PbHfS3 (space group Pnma) | r²SCAN | r2SCAN high-frequency relative permittivity 8.68
Zn4O(AsO4)2 (space group P21/c) | r²SCAN | r2SCAN high-frequency relative permittivity 3.51